Within optB86b-vdW, an antiparallel bilayer of MgBr2 on GaSe in AbbA AcB stacking (sites lettered from the bottom, anions in capitals, strained to a common lattice) (remark: not checked against measurements) is found to have a dipole potential step (upper vacuum relative to lower vacuum) of 50.1 mV. a bilayer of GaSe-type Ga2SSe (S-Ga-Ga-Se from the bottom) in AbbA AbbA stacking (sites lettered from the bottom, anions in capitals) was studied in HSE06-D3(BJ) on r2SCAN+rVV10 geometries (remark: not checked against measurements), where its dipole potential step (upper vacuum relative to lower vacuum) equals 446.8 mV. a bilayer of WSiGeN4 (N-Ge-N-W-N-Si-N from the bottom) on WSi2N4 in AbBcBbA AbBcBbA stacking (site order bottom to top, uppercase = anion, coherently strained layers) was studied in HSE06-D3(BJ) on r2SCAN+rVV10 geometries (remark: not checked against measurements), where its dipole potential step (upper vacuum relative to lower vacuum) equals 556.3 mV. Within HSE06-D3(BJ) on r2SCAN+rVV10 geometries, a bilayer of GaSe-type GaInS2 (S-Ga-In-S from the bottom) on HfSe2 in AbC CaaC stacking (site order bottom to top, uppercase = anion, coherently strained layers) (remark: not checked against measurements) is found to have a dipole potential step (upper vacuum relative to lower vacuum) of -318.6 mV. Within HSE06-D3(BJ) on r2SCAN+rVV10 geometries, a bilayer of ZrSSe (Se-Zr-S from the bottom) on ZrS2 in AbC AcB stacking (sites lettered from the bottom, anions in capitals, strained to a common lattice) (remark: not checked against measurements) is found to have a dipole potential step (upper vacuum relative to lower vacuum) of 76.4 mV. Within HSE06-D3(BJ) on r2SCAN+rVV10 geometries, a bilayer of HfSSe (S-Hf-Se from the bottom) on HfSe2 midway between AbC AbC and AbC BcA stacking (sites lettered from the bottom, anions in capitals, strained to a common lattice) (remark: not checked against measurements) is found to have a dipole potential step (upper vacuum relative to lower vacuum) of -54.2 mV. an antiparallel bilayer of CdCl2 on ZrSe2 in AbC AcB stacking (sites lettered from the bottom, anions in capitals, strained to a common lattice) was studied in rev-vdW-DF2 (remark: not checked against measurements), where its dipole potential step (upper vacuum relative to lower vacuum) equals 64.9 mV, its interlayer shear frequency ωS in the rigid-layer model equals 15.8 1/cm and its ω_LBM (rigid layers) equals 31.5 1/cm. Within rev-vdW-DF2, a bilayer of PtSSe (Se-Pt-S from the bottom) on GaS in AbbA BaC stacking (sites lettered from the bottom, anions in capitals, strained to a common lattice) (remark: not checked against measurements) is found to have a dipole potential step (upper vacuum relative to lower vacuum) of -782.7 mV, an interlayer shear frequency ωS in the rigid-layer model of 14.4 1/cm and an ω_LBM (rigid layers) of 28.5 1/cm. a bilayer of MoSiGeN4 (N-Si-N-Mo-N-Ge-N from the bottom) on WSi2N4 in AbBcBbA BaAcAaB stacking (sites lettered from the bottom, anions in capitals, strained to a common lattice) was studied in HSE06-D3(BJ) on r2SCAN+rVV10 geometries (remark: not checked against measurements), where its dipole potential step (upper vacuum relative to lower vacuum) equals -582.5 mV. Within rev-vdW-DF2, a bilayer of H-MoSTe (S-Mo-Te from the bottom) in AbA BaB stacking (sites lettered from the bottom, anions in capitals) (remark: not checked against measurements; rough, as the gap is nearly or fully closed) is found to have a dipole potential step (upper vacuum relative to lower vacuum) of 2552.0 mV, an interlayer shear frequency ωS in the rigid-layer model of 18.5 1/cm and an ω_LBM (rigid layers) of 31.9 1/cm. Within optB86b-vdW, an antiparallel bilayer of CdCl2 on HfSe2 in AbC CbA stacking (sites lettered from the bottom, anions in capitals, strained to a common lattice) (remark: not checked against measurements) is found to have a dipole potential step (upper vacuum relative to lower vacuum) of 73.4 mV. a vertically stacked bilayer of HfSSe over SnS2 (HfSSe ordered S-Hf-Se from below) in AbC CbA stacking (site order bottom to top, uppercase = anion, coherently strained layers) was studied in rev-vdW-DF2 (remark: not checked against measurements), where its dipole potential step (upper vacuum relative to lower vacuum) equals -69.9 mV. single-layer GaS covered by an antiparallel MgCl2 monolayer in the AbbA AcB arrangement (site order bottom to top, uppercase = anion, coherently strained layers) was studied in HSE06-D3(BJ) on r2SCAN+rVV10 geometries (remark: not checked against measurements), where its dipole potential step (upper vacuum relative to lower vacuum) equals 32.3 mV. a bilayer of GaSe-type GaInS2 (S-In-Ga-S from the bottom) on ZrS2 in AbC BaaB stacking (site order bottom to top, uppercase = anion, coherently strained layers) was studied in HSE06-D3(BJ) on r2SCAN+rVV10 geometries (remark: not checked against measurements), where its dipole potential step (upper vacuum relative to lower vacuum) equals 409.4 mV. Within rev-vdW-DF2, a bilayer of boron phosphide on MoSSe (Se-Mo-S from the bottom) in AbA Ab stacking (site order bottom to top, uppercase = anion, coherently strained layers) (remark: not checked against measurements) is found to have a dipole potential step (upper vacuum relative to lower vacuum) of -593.7 mV. Within HSE06-D3(BJ) on r2SCAN+rVV10 geometries, a bilayer of H-WSTe (S-W-Te from the bottom) in AbA AcA stacking (stacking notation starts at the bottom, capitals mark anions) (remark: not checked against measurements) is found to have a dipole potential step (upper vacuum relative to lower vacuum) of 2928.1 mV.